First-principles data

RbInP (space group C2/m, monoclinic), (010)-oriented surface, 8.3 Å film by r2SCAN meta-GGA => calculated band gap 0.83 eV